Calculations on the reaction Y* + 3 F* + 3 CH3OH(g) → Y vacancy + Y(OCH3)3(g) + 3 HF(g) at a top Y atom (originally bonded to 3 O and 3 F) on fluorinated (111)-oriented slab of bixbyite Y2O3 with 3.1 × 10¹⁴ fluorine atoms per cm² (1.94 nm² supercell) with ωB97M-V//r2SCAN+rVV10 (remark: r2SCAN+rVV10 missed its lab check on which materials etch) yield an overall reaction energy per atom removed of 10.74 eV.

With r2SCAN+rVV10, we obtain for mixed Cl/F-terminated Ge(100)-(2×1), made from the one-Cl-per-dimer-atom surface by replacing 4.7 Cl per nm² with F (1.28 nm² supercell) (remark: from a provisional projection) a ⟨ICOHP⟩ of F–Ge bonds, added F bound to 1 Ge of -7.09 eV and an average F–Ge ICOBI of added F atoms coordinated to 1 Ge of 0.70.

With r2SCAN+rVV10, we obtain for the reaction Si-C + CH3OH → Si-OCH3 + H-C of one molecule with one Si-C bond in a-SiOCN containing 11 at.% H (Si40O40N18C10H14 cell) (at one 1.98 Å bond picked for a low transition state and for a low product, with the attacked Si bonded to 2 O, 1 N and 1 C, and the leaving C to 2 H and 2 Si at angles of 97°, 109° and 140° to the bond, with the molecule beside it, before it reacts) (remark: the glass is a bond-switching model) a net Bader charge of the silicon atom under attack of 3.08 e, a Bader charge of the leaving carbon of -1.26 e, an AIM charge on the oxygen atom from the reactant molecule of -1.29 e and an atoms-in-molecules (AIM) net charge of the transferred hydrogen of 0.66 e.

With optB86b-vdW, we obtain for a bilayer of GaSe-type Ga2SSe (S-Ga-Ga-Se from the bottom) on H-MoTe2 in AbA CbbC stacking (atomic planes listed from the bottom, A/B/C for anions, layers strained to share one in-plane unit cell) (remark: not checked against measurements) an out-of-plane potential difference (top minus bottom, in vacuum) of 251.9 mV, an interlayer shear mode (SM) frequency for rigid layers of 13.3 1/cm and an interlayer breathing mode of rigid layers of 23.8 1/cm.

Calculations on interstitial Zn near the a-SiO2/a-InGaZnO4 interface (model 2) (0.7 Å deep in the amorphous SiO2 measured from interface #1, number of O bonds 4 for charge +2 e and 4 for charge 0 e) with DFT-HSE06 (remark: one site in one model; one charge is only metastable; includes a wider rearrangement of the stack; this method missed its lab check; includes rebonding) yield a vertical CTL (+1 → +2) referenced to the VBM of a-InGaZnO4 of 0.91 eV, a Franck-Condon shift in the final state of the +1 → +2 charge transition of 2.37 eV and a total mass-weighted displacement, +2/+1 of 15.1 amu^½ Å.

Calculations on the band of the symmetric Mo-F stretch of F bonded to three Mo (one mode per cell) at the reacting site before the step WF5* → WF4* + F* (earlier: WF6 dissociates at its bond to F) on bare Mo(110) (1.1 nm² cell) with rev-vdW-DF2 yield an average length of the stretching bonds of 2.192 Å.

Calculations on the (O_N–Sc_Al) defect complex in 2H-AlN (charge 0, spin 1/2, about C1 symmetry, nucleus: Al with 4 N at 1.87 to 1.90 Å, 5.31 Å from the atom with the most spin) with r2SCAN on HSE06 geometries (remark: the isotropic part lacks core polarization) yield an isotropic component of the aluminum-27 hyperfine interaction of 30.8 MHz and a b(²⁷Al) = (A_∥ − A_iso)/2 of 1.69 MHz.

Calculations on the reaction CH3CH2I* → C2H5* + I* on Ru(0001) precovered with 2.9 CH2CHCH2 per nm² (1.02 nm² cell) with RPBE//rev-vdW-DF2 (remark: the program warned about an electronic state) yield an E_a of the reverse step, with the products adsorbed apart as the reference of 1.43 eV and a transition-state energy relative to that on the clean surface, both referenced to the gas phase of 0.72 eV.

With r2SCAN+rVV10, we obtain for Zr(NEtMe)4 adsorbed on a free monolayer of h-BN (molecular adsorption, coverage 0.74 nm⁻²) a surface preparation energy (distortion to the adsorption geometry) of 0.01 eV, an adsorbate preparation energy of 0.12 eV, an interaction term of the adsorption energy, with adsorbate and surface in their deformed geometries of -0.89 eV and an E_ads,nl (nonlocal dispersion part of the adsorption energy) of -0.64 eV.

With r2SCAN+rVV10, we obtain for CF2/SrO-terminated tetragonal SrTiO3(001) (clean) (coverage 0.83 per nm², reacted: split into CO (with O from the surface, on Sr), F (on Sr and Ti) and F (on Sr), 2 C-F bonds opened) (remark: not checked against measurements; the real surface's reconstruction is left out; other products may be lower) an adsorption energy of the reacted state relative to the gas-phase molecule (negative if exothermic) of -4.96 eV.

Calculations on the transition state of the gas-phase oxygen transfer IrH(PF3)3 + N2O → IrH(O)(PF3)3 + N2 (triplet path, step 2 of 2) with ωB97X-D3(BJ) yield a N-O bond length (bond that breaks during the reaction) of 1.53 Å, a Mayer bond index of the N-O bond that the reaction cleaves of 0.73, an Ir-O bond distance (bond that forms during the reaction) of 2.12 Å and a MBO of the Ir–O bond that forms in the reaction of 0.61.

With harmonic transition-state theory on optB88-vdW//rev-vdW-DF2, we obtain for the elementary step Al(CH3)2Cl* → Al(CH3)2* + Cl* on NiAl(110) (Al/Ni termination, Ni precoverage 22.4 nm⁻²) (supercell area of 0.94 nm²) (remark: the same calculation in rev-vdW-DF2 missed its lab check on clean surfaces' barriers; an adsorbed state may be short-lived; the surface itself rearranges; the layer rearranges into a lower form than its reference; the layer rearranges into a higher form than its reference, and a lower one may exist) a base-10 logarithm of the per-site reverse rate constant in s⁻¹ at 300 °C and unit coverages of 8.8.

With RPA@PBEsol//r2SCAN+rVV10, we obtain for the reaction OH(surface) + HBr(g) → Br(surface) + H2O(g) on OH-covered m-ZrO2(001) with 7.5 nm⁻² bridge-bonded OH, after one-for-one Br-for-OH exchange of 3.7 OH nm⁻² (1.07 nm² supercell) (remark: not checked against measurements) a mean reaction energy between zero coverage and this coverage of -0.02 eV.

Calculations on the reaction Rh(Me-amd)(CO)2* + O* → Rh(CH3NC(CH3)NCH2)(CO)2* + OH* on Rh(111) precovered with 10.2 O per nm² (1.57 nm² cell, Me-amd: N,N'-dimethylacetamidinate) with harmonic transition-state theory on r2SCAN+rVV10//rev-vdW-DF2 (remark: the same calculation in rev-vdW-DF2 missed its lab check on clean surfaces' barriers; the barrier may be too high, as the path starts above the reactants' lowest state; the slab's lower magnetic state isn't used; may be too fast, as any rise to the separated fragments isn't counted) yield a lg(k_f/s⁻¹) at 200 °C, site-normalised, unit coverages of -4.6, a lg(k_f/s⁻¹) at 300 °C, site-normalised, unit coverages of -1.2 and a lg(k_f/s⁻¹) at 400 °C, site-normalised, unit coverages of 1.2.

With HSE06 on r2SCAN geometries, we obtain for a Ga atom (bonded to 5 O; 3.57 Å from the defect) at an O vacancy holding one H (charge -1; as H on metal; the missing O was bonded to 2 Ga and 1 Zn; nearest metals Ga at 1.6 Å, Ga at 1.6 Å, Zn at 2.3 Å, Ga at 2.9 Å and Ga at 3.1 Å) in a-Ga-Zn-O (cation ratio Ga:Zn = 5:1) (remark: such values missed their lab check; a learned potential made the glass; metals trap two of the electrons; the sign means little, as η is near 1) a C_Q(⁷¹Ga) of 11.5 MHz.

Calculations on a Ga atom (bonded to 6 O; 3.93 Å from the defect) at an O vacancy (charge 0; the missing O was bonded to 3 Ga; nearest metals Ga at 1.6 Å, Ga at 1.8 Å, Ga at 2.1 Å, Ga at 3.1 Å and Ga at 3.3 Å) in amorphous Ga2O3 with HSE06 on r2SCAN geometries (remark: such values missed their lab check; a learned potential made the glass) yield a C_Q(⁷¹Ga) of 11.7 MHz.